Simulation summary

At the r2SCAN meta-GGA level, an O atom (bonded to 1 In, 1 Ga and 1 Zn; 3.17 Å from the defect) at an O vacancy holding two H (charge 0; as two H on metals; the missing O was bonded to 2 In and 2 Zn; nearest metals In at 1.9 Å, In at 2.2 Å, Zn at 2.3 Å, Zn at 2.3 Å and Ga at 3.4 Å) in amorphous InGaZnO4 of low density (5.24 g/cm³) (remark: such values missed their lab check; a learned potential made the glass; the sign means little, as η is near 1) shows a quadrupole coupling C_Q of ¹⁷O of 2.82 MHz and a field-gradient asymmetry η of 0.94.